- SrPbZr₂O₆ in No. 25, on the lattice of CaPbZr2O6: r2SCAN+rVV10 (remark: doubtful) electron effective mass 0.94 m_0